At the r²SCAN level, an H atom (of a hydroxyl; nearest O at 1.042 and 1.48 Å; its O has Zn at 2.05 Å (which has 4 O), In at 2.10 Å (5 O), Zn at 2.10 Å (4 O)) at interstitial H (charge +1; as a hydroxyl; nearest metals Zn at 2.5 Å, In at 2.6 Å, Ga at 2.6 Å, Zn at 2.6 Å and Zn at 2.8 Å) in a-InGaZnO4 at a low density of 4.75 g/cm³ (remark: such values missed their lab check, which had only other elements; a learned potential made the glass; includes a lasting rearrangement of the glass) shows a ²H quadrupole coupling constant C_Q of 0.116 MHz and an electric field gradient asymmetry parameter of 0.18.

According to LAK on r2SCAN geometries, an H atom (neighbours Ga at 1.71 Å (which has 4 O), Ga at 1.82 Å (4 O); nearest O at 2.64 and 2.65 Å) at an O vacancy holding two H (charge +2; as one H on metal and a hydroxyl; the missing O was bonded to 3 Ga; nearest metals Ga at 1.8 Å, Ga at 1.9 Å, Ga at 2.4 Å, Ga at 3.1 Å and Ga at 3.5 Å) in amorphous Ga2O3 (remark: such values missed their lab check, which had only other elements; a learned potential made the glass) has a ²H quadrupole coupling constant C_Q of 0.062 MHz and an electric field gradient asymmetry parameter of 0.39.